[r2SCAN] gallium antimonide, Sb vacancy, net charge +1 e (remark: such values missed their lab check, which had only other elements; one k-point can split like atoms by about 0.3 eV): Ga 2p binding-energy shift from the defect-free crystal in the initial-state approximation (average of 2 atoms 2.1 Å from the defect center) = 0.51 eV, Ga 2p initial-state CLS (binding-energy scale, perfect-crystal reference) of one atom at a distance of 3.1 Å from the defect centre = 0.72 eV, Ga 2p initial-state CLS (binding-energy scale, perfect-crystal reference) of one atom at a distance of 3.2 Å from the defect centre = 0.80 eV, Sb 3d binding-energy shift from the defect-free crystal in the initial-state approximation (average of 2 atoms 4.0 Å from the defect center) = 0.17 eV, Sb 3d binding-energy shift from the defect-free crystal in the initial-state approximation (average of 4 atoms 4.3 Å from the defect center) = 0.06 eV, Sb 3d binding-energy shift from the defect-free crystal in the initial-state approximation (average of 6 atoms 4.4 Å from the defect center) = 0.28 eV
[r2SCAN] β-Ga2O3 in C2/m, C on O's site next to Li on Ga's site, charge +2, on the O site with 3 Ga at 1.84 to 1.94 Å, the O site with 4 Ga at 1.87 to 2.07 Å and the Ga site with 6 O at 1.94 to 2.08 Å (remark: such values missed their lab check, which had only other elements): Ga 2p initial-state CLS (binding-energy scale, perfect-crystal reference) of one atom at a distance of 2.7 Å from the defect centre = 1.08 eV, Ga 2p initial-state CLS (binding-energy scale, perfect-crystal reference) of one atom at a distance of 2.9 Å from the defect centre = 0.98 eV, gallium 2p initial-state core-level shift (CLS) in binding energy with respect to the pristine crystal, for the one atom with the lower value among 2 inequivalent types 3.0 Å from the center of the defect = 0.97 eV, initial-state ΔEB(Ga 2p) w.r.t. perfect crystal (one atom at r = 3.0 Å from defect center, higher-valued of 2 site types at this r) = 1.05 eV, Ga 2p initial-state CLS (binding-energy scale, perfect-crystal reference) of one atom at a distance of 3.4 Å from the defect centre = 0.94 eV, gallium 2p initial-state core-level shift (CLS) in binding energy with respect to the pristine crystal, for the one atom with the lower value among 2 inequivalent types 3.7 Å from the center of the defect = 0.92 eV